Pt3Ba2O8 in C2/m by r2SCAN → hydrostatic pressure coefficient of the energy gap 10.9 meV/GPa, calculated volumetric deformation potential of the energy gap -1.24 eV, calculated direct band gap deformation potential ∂Eg,dir/∂ln V -1.61 eV, K 114 GPa
PtBa8O2 in C2/m by r²SCAN+rVV10 → C11 16.2 GPa, C12 10.0 GPa, C13 6.0 GPa, C22 12.6 GPa, C23 6.9 GPa, C33 22.2 GPa
ZrInHgI6 in P312 by HSE06 → calculated energy band gap 0.5 eV
Ga3NiCa2 in Cm by r2SCAN → modulus of rigidity 32.8 GPa, Young modulus 83.2 GPa, Poisson's ratio 0.27, mass per unit volume 4.86 g/cm³, K 57.7 GPa, universal anisotropy 1.1
OsRb3H7 in Fmm2 by r2SCAN → binding energy per atom relative to free atoms (SOC included) 2.72 eV atom⁻¹
Y2Te3 in C2/c by r²SCAN+rVV10 → average volume per atom 35 Å3/atom
ZrScBa2O6 in Fm-3m by r2SCAN → modulus of rigidity 78.8 GPa, Young modulus 200 GPa, Poisson's ratio 0.27, mass per unit volume 5.70 g/cm³, K 142 GPa, universal anisotropy 0.13
Rb2BaPt2(CN)8 in P4/mmm by r2SCAN → magnitude of the Ba quadrupole coupling constant 20.3 MHz, highest Ba NQR frequency 10.1 MHz, main component Vzz of the EFG tensor at C -5.38 ×10²¹ V/m², EFG asymmetry (C) 0.04, main component Vzz of the EFG tensor at N -7.54 ×10²¹ V/m², EFG asymmetry (N) 0.02